DFT results

Q: What does RPBE on rescaled r²SCAN geometries give for a free-standing (100) nanofilm (thickness 0.79 nm) of PtAl2 (#225) (5 atomic layers thick, Al-terminated top and bottom, current in the [001] direction at 300 K) (remark: not checked against measurements)?
A: The ballistic conductance per width is 8.80 G₀/nm, the ballistic conductance per cross-sectional area is 0.856 ×10¹⁵ S/m², the ratio to the bulk's ballistic conductance per area is 0.952 and the ratio to the bulk's conductivity (at the same constant relaxation time) is 0.837.